Computed values

Q: What does HISS give for a dangling bond of Ge3≡Ge• type near the Ge(001)/GeO2 interface (1.5 Å into the Ge from interface 2, total charge 0, reaction: Ge• + H2O → Ge-OH + H) (remark: one path at one site in one model; not checked against measurements)?
A: The initial-state energy relative to the isolated neutral dangling bond and gas-phase H2O is 0.00 eV.